Computed values

With DFT-LDA, we obtain for a sheet of Ge2SeS a lattice constant a of 5.518 Å, a lattice parameter b of 5.527 Å, a nearest-neighbor distance averaged over all atoms of 2.427 Å and a thickness between the outermost atoms of 2.660 Å.

Calculations on Ge4STeSe2 (Pm, monoclinic) ((001) plane strained biaxially by -1.5%) with rVV10 yield a lattice constant a of 4.505 Å, a lattice parameter b of 3.911 Å, a cell length c of 11.41 Å, a density ρ of 5.024 g/cm^3, a nearest-neighbor distance averaged over all atoms of 2.583 Å and a shortest Te–neighbor distance in the first coordination shell of 2.766 Å.

In the lab, Ba3Ru2FeO9 (P63/mmc) shows a = 5.725, c = 14.065 Å (6H perovskite). Calculations on Ba3Ru2FeO9 (P63/mmc) with PBE+U yield a lattice constant a of 5.782 Å and a cell length c of 14.07 Å.

With DFT (PBEsol), we obtain for RhCo11 (Pmm2, orthorhombic) a lattice constant a of 2.495 Å, a lattice parameter b of 11.98 Å, a cell length c of 4.289 Å, a density ρ of 9.731 g/cm^3, a nearest-neighbor distance averaged over all atoms of 2.431 Å and a shortest Co–neighbor distance in the first coordination shell of 2.412 Å.